Calculated properties

* W(110) (clean surface), NH3 adsorbed on a full inhibitor layer of butanethiol (bound by BuSH → C4H9* + S* + ½ H2; 2.7 per nm²), simulation cell cross-section 1.48 nm²: r²SCAN+rVV10 (remark: includes a rearrangement of the surface) shortest distance from the molecule's N to the surface's W 2.30 Å, net Bader charge of the adsorbed molecule 0.05 e